DFT results

[HSE06] N on the O site near the a-SiO2/a-InGaZnO4 heterointerface (interface model 2), 1.5 Å from interface 1 on the amorphous InGaZnO4 side (remark: one site in one model; a metastable level; the glass itself may hold the carrier; the defect moves or rebonds away from this site; includes a wider rearrangement of the stack; an unsure charge correction; this method missed its lab check): (+5/+4) charge transition level above the a-InGaZnO4 VBM = 2.09 eV